## Bi3SbTe6 (space group R-3m), O dopant on a Te site, ordered alloy, 3-fold Bi-coordinated 6c site, mean host bond length 3.07 Å
r²SCAN+rVV10 with HSE06 band edges results
remark: a lower state may be missing; this method missed its lab check
only stable charge state q: 0.00 e

## single W atom adsorbed on Os(0001)
DFT-PBEsol results
remark: the same calculation in r2SCAN+rVV10 missed its lab check on barriers
Ea for hopping along the fast-diffusion direction: 0.702 eV